Simulation summary

1. InGaZnO4 in No. 10, O_i–Al_Ga center, cation-ordered supercell, global-minimum configuration found per charge state: DD-r2SCAN (remark: not checked against measurements) lowest eigenvalue of the elastic dipole tensor in charge state 0 (positive for lattice expansion) 3.5 eV, intermediate principal elastic dipole component, charge 0 (sign convention: positive = expansive) 3.7 eV, P_1 in the 0 charge state (elastic dipole principal values ordered P_1 ≥ P_2 ≥ P_3, positive for dilatation of the crystal) 14.3 eV
2. α-cristobalite SiO2(101) with 4.9 single silanols per nm², F atom (bonded to Ta; F-Ta 1.84 Å) of intact adsorbed TaF5, coverage 0.61 per nm²: r2SCAN on r2SCAN+rVV10 geometries initial-state Bader charge of F (no core hole) -0.61 e, atoms-in-molecules (AIM) charge on F with the core vacancy present and its charge counted 0.08 e, increase in the adsorbate's Bader electron population with the core hole (an overestimate of the charge transfer) 0.11